1. magnesium zinc selenide (MgZn<sub>3</sub>Se<sub>4</sub>) (No. 215), La atom occupying a Zn lattice site, ordered alloy: HSE minimum La–Se interatomic distance in charge state +1 2.82 angstrom, off-centre displacement of the La atom at charge +1 0.04 angstrom